## MgO(100) (bare), band of the Mg-N stretch of N bonded to two C and Mg (mixed with the skeletal bend at N bonded to two C and Mg; motion of the slab's own bonds; one mode per cell) at the reacting site after the step SiMe3(NMe2) → SiMe3* + NMe2*, 1.4 nm² per periodic cell
r²SCAN+rVV10 results
remark: not checked against measurements; the product may have lower forms; less sure, as it couples to atoms that were held
surface-normal component of the infrared intensity per cell: 39 km/mol

## hydroxylated (-111)-oriented monoclinic HfO2 surface with 2.3 × 10¹⁴ terminal and 2.3 × 10¹⁴ bridging OH per cm², band of the O-H stretch of hydrogen-bonded OH bonded to two Hf (the lower in wavenumber of 2 such; one mode per cell) at the reacting site after the step O-H* + Si(nPr)Cl3 → O-Si(nPr)Cl2* + HCl, 1.3 nm² per periodic cell
DFT (PBEsol) results
remark: the product may have lower forms
⟨d⟩ of the stretching bonds: 1.022 Å

## SiH3(NiPr2) adsorbed on hydroxylated wurtzite ZnO(0001), with 5.6 bridging OH per nm², coverage 0.92 per nm², reacted: split into SiC6H16N (on O) and H (on Zn), 1 Si-H bond opened
rev-vdW-DF2//r²SCAN+rVV10 results
remark: not checked against measurements; the slab has an unscreened polarization field; other products may be lower
reactive chemisorption energy, gas-phase reference (negative = exothermic): -1.88 eV

## cubic indium phosphide in F-43m, V_P–N_P pair, defect charge of -1
r2SCAN meta-GGA results
remark: such values missed their lab check, which had only other elements; one k-point can split like atoms by about 0.3 eV
initial-state P 2p core-level binding energy shift relative to the pristine crystal for an atom 6.3 Å from the defect center: -0.35 eV
initial-state In 3d core-level binding energy shift relative to the pristine crystal for an atom 6.9 Å from the defect center: -0.32 eV

## ZrO2/SiO2 (IL)/Si(001), Si atom (bonded to 1 H at 1.60 Å and 3 Si at 2.33 to 2.34 Å; bonded to the added H; 7.0 Å into the Si from the Si/SiO2 interface at the channel's upper face) at interstitial H (charge +1; 7.8 Å into the Si from the Si/SiO2 interface at the channel's lower face) in a stack
HSE06 ΔSCF results
remark: atoms' shifts narrowly missed their lab check; one small model of the interface; the frozen core made Si's shifts 12% too large in test molecules
Si 2p core-level shift relative to the same atom in the defect-free structure: 1.04 eV

## α-quartz germanium dioxide, H_i–Hf_Ge pair, charge 0, spin 1/2, about C1 symmetry, nucleus: Hf with 4 O at 1.91 to 2.02 Å, part of the defect, 3.07 Å from the atom with the most spin
r²SCAN on HSE06 geometries results
remark: this charge is never the stable one
spin density integrated over the atom's Voronoi cell: 0.052 electrons

## diamond cubic silicon in Fd-3m, Tc_Si, total magnetization (μB): 2 for q = +1, 1 for q = 0
DD-r²SCAN results
remark: such values missed their lab check
free-to-bound emission linewidth at 0 K (electron capture in charge state +1): 0.13 eV

## (2×1) Si0.5Ge0.5(100) with one hydrogen atom chemisorbed on each atom of the surface dimers, etch step (*Ge)2(*SiH)Ge• + COF2(g) → (*Ge)2(*SiH)GeF + COF(g) (the dangling bond taking F from COF2), A_cell = 1.22 nm²
rev-vdW-DF2//r²SCAN+rVV10 results
remark: r2SCAN+rVV10 missed its lab check on barriers; one random arrangement of the alloy; semilocal DFT tends to lower or remove radicals' barriers
activation energy Ea with respect to the adsorbed reactant state: 1.03 eV
ETS (relative to separated reactants): 0.83 eV
reverse barrier from the adsorbed products: 0.60 eV
overall reaction barrier, taken as the greatest climb from any state to a later one on the energy profile including desorption: 1.03 eV